First-principles data

Task: estimate the HSE result for BaSrAu2Sn (space group C2) (remark: doubtful: it includes the strain energy of another functional's geometry).
Answer: Ba2Au2Sn–Sr2Au2Sn mixing energy (Immm endmembers as reference) 8.778 meV per atom